BEEF-vdW gives neutral Cu on the Ta site (8-fold site) in orthorhombic Ta3Ru4Cu [Pmmm, #47] (supercell size: 32 atoms, reference: pure elements) (remark: doubtful: it includes the strain energy of another functional's geometry) a formation energy of 0.63 eV. DFT-r2SCAN predicts that a neutral Co vacancy in MnCoPtZn [F-43m] (32-atom cell, from the pure elements) has a formation energy of 0.36 eV. r2SCAN+SOC gives the neutral As vacancy (site 4 of 4) in rhombohedral In5AlAs6 [R3, #146] (supercell size: 48 atoms, reference: pure elements) (remark: doubtful: it includes the strain energy of another functional's geometry) a formation energy of 2.98 eV. DFT-HSE06 predicts that a neutral Ta vacancy in TaIr7 [Fm-3m] (32-atom cell, Ir-rich) (remark: doubtful: it includes the strain energy of another functional's geometry) has a formation energy of 1.04 eV. DFT-HSE06 gives neutral Ag on the Au site (next to 2 Pd and 6 Sn) in trigonal Pd3Au4AgSn8 [P-3m1, #164] (supercell size: 48 atoms, reference: pure elements) (remark: doubtful: it includes the strain energy of another functional's geometry) a formation energy of 0.48 eV. DFT-PBEsol gives neutral interstitial Rh in orthorhombic RuRhAl12 [Amm2, #38] (supercell size: 28 atoms, reference: pure elements) a formation energy of -1.01 eV. DFT-HSE06 gives the neutral S vacancy (4-fold site) in monoclinic MgMnBi2S4Cl2 [C2/m, #12] (supercell size: 30 atoms, reference: pure elements) (remark: not the ground state) a formation energy of 2.10 eV. DFT-PBEsol gives the neutral Cd vacancy (site 4 of 5) in trigonal Cd5HgSeTe5 [P3m1, #156] (supercell size: 36 atoms, reference: pure elements) a formation energy of 2.25 eV.